Simulation summary

[PET-MAD, harmonic, on a structure that the potential relaxed and DFT didn't] ScTa3N6 [Ia-3, cubic]: wavenumber of the lowest-lying q = 0 optical phonon computed with an ML potential (negative for an unstable mode) = 97 cm⁻¹, ω_max(Γ) (MLIP, no LO-TO splitting) = 796 cm⁻¹, phonon ω_min over cell-doubling q (ML potential, < 0 if imaginary) = 69 cm⁻¹, imaginary soft-mode frequency from an ML potential (most negative value, 0 if none) = 0 cm⁻¹, maximum phonon frequency (machine-learning potential) = 809 cm⁻¹, MLIP-predicted mean phonon wavenumber = 391 cm⁻¹
[PET-MAD, harmonic, on a structure that the potential relaxed and DFT didn't] AgBi3 [P3m1, trigonal]: wavenumber of the lowest-lying q = 0 optical phonon computed with an ML potential (negative for an unstable mode) = -2 cm⁻¹, ω_max(Γ) (MLIP, no LO-TO splitting) = 167 cm⁻¹, phonon ω_min over cell-doubling q (ML potential, < 0 if imaginary) = -23 cm⁻¹, imaginary soft-mode frequency from an ML potential (most negative value, 0 if none) = -23 cm⁻¹, maximum phonon frequency (machine-learning potential) = 179 cm⁻¹